DFT results

[DFT-r2SCAN] β-Ga2O3, Si(Ga), defect charge +1, Ga site with coordination number 4, local symmetry Cs: average distance between the defect Si atom and 4 neighboring O atoms = 1.653 Å, total spin magnetic moment = 0 μB
[HSE06 at r²SCAN's lattice] InGaZnO4 (P2/m), Mg on Zn's site next to Si on Ga's site, Ga and Zn ordered in rows, charge +1, C1 symmetry: average distance between the defect Si atom and 4 neighboring O atoms = 1.659 Å
[HSE06 at r²SCAN's lattice] cubic Y2O3, Si(Y)–V(Y), q = -2, point group C1: average distance between the defect Si atom and 4 neighboring O atoms = 1.675 Å
[DFT-r2SCAN] monoclinic HfO2 (P21/c), Si on Hf's site next to interstitial O, charge -2, at a 3-fold site of O, C1 symmetry: average distance between the defect Si atom and 4 neighboring O atoms = 1.661 Å, average distance between the defect O atom and 2 neighboring Hf atoms = 2.057 Å, total spin magnetic moment = 0 μB